Simulation summary

| Crystal | Symmetry | Theory | Formation energy per atom [eV/atom] |
|---|---|---|---|
| Hf$_2$GeO$_6$ | Immm, orthorhombic | MACE-MPA-0 (machine-learned potential) | -2.80 |